First-principles data

a Σ9(221) grain boundary in Co with P in hole 1 and F for its tight atom, in a 2-fold cell was studied in DFT-r2SCAN, where its excess volume ΔV/A equals 0.887 Å and its area-specific resistance equals 1.036 fΩ m².
oxygen adsorbed on Pd(111) after dosing 3 L O2 at 350 K was studied in kinetic Monte Carlo on PET-MAD (a learned potential), where its Θ(O) equals 0.49 ML.
Within DFT-HSE06, H hopping along O-Si⁴⁺-O at a Si(001)/SiO2 interface, model A (around 20: Si-O-Si 144° and 132°) at +1.0% strain is found to have a defect formation energy relative to the atom in c-Si of 0.04 eV.
Ga for Si in plane 1 (site 2, with 1 Ti, 2 Ge and 2 Si as neighbours) at a contact of amorphous Ti0.33(Si,Ge)0.67 on Si0.5Ge0.5, sample 2 was studied in HSE06 (VASP, unrelaxed, k points: 2), where its segregation energy ΔE_seg vs. bulk equals -0.46 eV and its ΦBn shift equals 0.209 eV.
Within a tunnelling model on r2SCAN (VASP, relaxed), C for Ge in plane 2 (site 5, with 3 Ge and 1 Si as neighbours) at a contact of amorphous Ti0.50(Si,Ge)0.50 on Si0.5Ge0.5, wide sample 9 is found to have a log10 of the specific contact resistivity in Ω·cm² of -8.76.
oxygen chemisorbed on a one-atom-thick rhenium overlayer on the (110) face of molybdenum at -3 percent strain was studied in the mean of r2SCAN and BEEF-vdW, where its energy of adsorption of oxygen at 1/4 ML surface coverage equals -3.22 eV, its differential O chemisorption energy (1/4 → 1/2 ML) equals -3.03 eV and its surface–subsurface layer swap energy with adsorbed O equals -0.26 eV atom⁻¹.
Within the mean of r2SCAN and BEEF-vdW, O on Rh/Rh/Ru(0001) (ε = +1.4%) is found to have an energy of adsorption of oxygen at 1/4 ML surface coverage of -2.19 eV, a differential O chemisorption energy (1/4 → 1/2 ML) of -1.45 eV and a surface–subsurface layer swap energy with adsorbed O of 0.00 eV atom⁻¹.
Within r2SCAN (VASP, relaxed, arrangements: 3, mesh: 4), the O–Si(IV)–O diffusion step for germanium at the model D interface between Si(110) and SiO2 (around site 12, with Si–O–Si angles of 128° and 127°) is found to have a defect formation energy relative to the atom in c-Si of 3.88 eV.
Within r2SCAN (VASP, on a learned potential's structure, spin orbit: False), O hopping along O-Ge(for Si⁴⁺)-O in amorphous SiO2, model A (around 49: Si-O-Si 131° and 146°) at -2.2% strain is found to have a migration barrier of 1.71 eV.
B for Ge in plane 2 (site 2, with 4 Ge as neighbours) at a contact of amorphous Ti0.50Ge0.50 on Ge, sample 1 was studied in DFT-r2SCAN, where its ΔV (doped − undoped) equals -17.2 Å³, its residual energy after dopant removal equals 0.00054 eV and its absolute residual volume change after dopant removal equals 0.16 Å³.
Within HSE06 (our DFT code, free layers: 2, layers: 4), oxygen chemisorbed on a one-atom-thick technetium overlayer on platinum on the (111) face of palladium is found to have an energy of adsorption of oxygen at 1/4 ML surface coverage of -3.82 eV and a work function shift at 1/4 ML coverage of -0.14 eV.
the B-doped a-Ti0.50(Si,Ge)0.50/Si0.5Ge0.5 contact (sample 1, dopant on Ge site 3 in plane 3, with 2 Ge and 2 Si neighbors) was studied in HSE06+SOC, where its segregation energy ΔE_seg vs. bulk equals -0.58 eV and its ΦBn shift equals 0.658 eV.